{"compound": "In5Te6", "space_group": "C2/m", "method": "the Boltzmann equation for a metal (r2SCAN, scaled by Ziman's formula, with PBEsol's spin-orbit correction)", "resistivity due to phonon scattering at 77 K, calculated with Ziman's formula [uOhm cm]": 8.38}
{"compound": "VCrAs2", "space_group": "Pmc21", "method": "r2SCAN", "width of the energy window where the principal components of Re ε differ in sign [eV]": 0.00, "chroma C*": 4, "lightness L*": 71.5, "CIE a*": 4, "CIELAB b*": 1, "total solar absorptance of a smooth, flat surface [%]": 52}
{"compound": "Cd2ZnSe3", "space_group": "Cc", "method": "r2SCAN+rVV10", "G [GPa]": 18, "Young's modulus of elasticity [GPa]": 50}
{"compound": "Hf2MoCr3", "space_group": "R-3m", "method": "optB88-vdW", "volume [Å³/atom]": 15.5}
{"compound": "Zn5TeSe4", "space_group": "I-4", "system": "temperature: 300", "method": "r2SCAN", "c-axis phonon thermal conductivity κph at T = 300 K (Boltzmann transport equation, r²SCAN meta-GGA) [W/m-K]": 12.05}
{"compound": "Cu2InSe3", "space_group": "Cc", "method": "HSE06", "remark": "without scattering by electrons; metallic, and in good metals electrons carry most of the heat; the lattice part leaves out scattering by electrons, so may be too high", "HSE06 lattice thermal conductivity in the a direction at 300 K from the phonon BTE [W/m-K]": 6.24, "lattice thermal conductivity along the b axis at 300 K from the Boltzmann transport equation with HSE06 [W/m-K]": 5.81, "lattice part of the thermal conductivity parallel to c at 300 K (Boltzmann transport theory, HSE06 hybrid DFT) [W/m-K]": 6.29, "direction-averaged LTC in the isotopically pure limit at 300 K (phonon BTE at the HSE06 level) [W/m-K]": 6.13, "HSE06 BTE lattice thermal conductivity κL in the best-conducting direction at 300 K [W/m-K]": 6.35}
{"compound": "Ba3Ge2As4", "space_group": "P21/c", "method": "HSE06", "min[E_CB2(k) − E_CB1(k)] for k near the CBM (HSE06, up to 5 eV) [eV]": 0.00}
{"compound": "La2OSe2", "space_group": "P21/c", "method": "r2SCAN+rVV10", "crystal density [g/cm³]": 6.13, "energy above the lowest-energy combination of other phases [meV atom⁻¹]": 0, "cohesive energy [eV/atom]": 6.23}
{"compound": "CaCuSn", "space_group": "P63/mmc", "method": "r2SCAN", "compression modulus [GPa]": 49}
{"compound": "Sb2TeSe2", "space_group": "C2/m", "method": "perturbation theory (r2SCAN)", "ε∞ (AMSET input)": 19.1}
{"compound": "LiTl5O8", "space_group": "F-43m", "method": "r2SCAN", "phonon MFP at 50% of cumulative κL at 300 K from the Boltzmann transport equation with r2SCAN [nm]": 24.6, "Γ_4ph/Γ_total of heat-carrying phonons at 300 K (r2SCAN, BTE) [%]": 8.2}
{"compound": "Tb2CuAl", "space_group": "P4/mmm", "method": "r2SCAN", "crystal density [g/cm³]": 7.64, "energy above the lowest-energy combination of other phases [meV atom⁻¹]": 36, "density of states at the Fermi energy [per eV per atom]": 0.66}
{"compound": "RuAgSn4", "space_group": "I422", "method": "r2SCAN+rVV10", "volume [Å³/atom]": 20.6}
{"compound": "Ti2NbPd", "space_group": "Fm-3m", "method": "r2SCAN+rVV10", "volume [Å³/atom]": 15.8}
{"compound": "calcium indium oxide", "space_group": "Fd-3m", "method": "r2SCAN, of the electrons alone, at long wavelengths", "n_max − n_min": 0.000, "n": 1.927}
{"compound": "In4AsP3", "space_group": "I-42m", "system": "(110) facet", "method": "r2SCAN+rVV10", "surface energy [J/m^2]": 0.81}
{"compound": "HfNiGa", "space_group": "P-62m", "method": "r2SCAN", "magnetic moment per atom [μB per atom]": 0.00}
{"compound": "Ti4MoRe5", "space_group": "P4/mmm", "system": "(210) surface", "method": "r2SCAN", "surface energy [J/m^2]": 3.34}
{"compound": "SrNi2Ge2", "space_group": "I4/mmm", "system": "ISPIN = 1", "method": "r2SCAN", "G [GPa]": 39.3, "Young's modulus of elasticity [GPa]": 99.8}
{"compound": "LaRu2P2", "space_group": "I4/mmm", "method": "r2SCAN", "proportion of the positive part of the thermal expansion coefficient α at 300 K cancelled by phonons with Grüneisen parameter γ < 0, from the r2SCAN functional [%]": 4, "mean linear thermal expansion coefficient at 300 K within the full quasi-harmonic approximation (r2SCAN) [10⁻⁶/K]": 8.6}
{"compound": "Zr6CN2", "space_group": "P-31m", "system": "(2-1-12) facet", "method": "r2SCAN", "electron work function [eV]": 3.09}
{"compound": "CoSnSi", "space_group": "F-43m", "method": "r2SCAN, for the best-conducting or the mean polarisation", "remark": "above a zero of ε1 at 1.46 eV that is too damped to count", "energy ħω_pl of the lowest plasma resonance (highest-conductivity or mean polarisation) [eV]": 17.00}
{"compound": "TaMnGe", "space_group": "P-62m", "method": "Meep, on r2SCAN", "contrast for dense lines and spaces on the mask [%]": 96.5, "mask's best-focus shift between two pitches [nm]": 5.2}
{"compound": "Y5CSe4", "space_group": "I4/m", "method": "r2SCAN, from the optical spectrum", "intraband plasma frequency [eV]": 4.47}
{"compound": "cubic Laves phase terbium dialuminide", "method": "r2SCAN", "second-highest principal plasma energy divided by the highest": 1, "total solar absorptance of a smooth, flat surface [%]": 41, "daylight transmittance at a film thickness of 200 nm [%]": 0.00, "localized surface plasmon resonance quality factor −ε1/ε2 at 555 nm": 0.25, "reflectivity R(λ = 555 nm) [%]": 64, "polarization contrast in reflectance at 555 nm [points]": 0}
{"compound": "Ag2CrO2", "space_group": "P-3m1", "method": "r2SCAN+DMFT at 600 K with no U on the anions", "ratio of DMFT to DFT optical spectral weight up to 0.5 eV [%]": 67, "visible light transmittance of a 10 nm film (DMFT) [%]": 69.7, "DMFT solar absorptance of a flat metal surface [%]": 55, "α(633 nm) from DMFT [per μm]": 14.4, "DMFT reflectance at 633 nm [%]": 33, "band gap in the paramagnetic state (DMFT optics) [eV]": 0.0}
{"compound": "Sr3Sc4O9", "space_group": "R3", "method": "r2SCAN+rVV10", "magnetic moment per atom [μB per atom]": 0.00}
{"compound": "Sr4Rh3C5", "space_group": "C2/m", "method": "r2SCAN, from the Fermi surface", "directionally averaged Drude plasma energy [eV]": 2.01}
{"compound": "Na6WP4", "space_group": "P63mc", "method": "AMSET without the carriers' screening of phonons (r2SCAN's bands fitted to HSE06's, with spin-orbit coupling)", "μp at 600 K from AMSET [cm2/V·s]": 1, "maximum p-type power factor at 600 K from AMSET [μW/(cm K²)]": 4.8, "AMSET thermopower at 600 K for 10¹⁹ cm⁻³ hole doping [μV/K]": 568, "p-type zT_max at 600 K for an assumed κ_lat": 0.25, "second-best-axis μp at 600 K computed with AMSET [cm2/V·s]": 1, "1/τ_POP (holes, pure crystal, 600 K) [per ps]": 356.8}
{"compound": "lead metastannate", "space_group": "R-3", "method": "HSE06+D3", "magnetic moment per atom [μB per atom]": 0.00}
{"compound": "Ca2ScNbO6", "space_group": "P21/c", "method": "DD-r2SCANH with spin-orbit coupling", "calculated bandgap [eV]": 5.72}
{"compound": "Ni5ZnAl2", "space_group": "Pbam", "method": "Meep, on r2SCAN+rVV10", "contrast for dense lines and spaces on the mask [%]": 95.4, "mask's best-focus shift between two pitches [nm]": 6.6}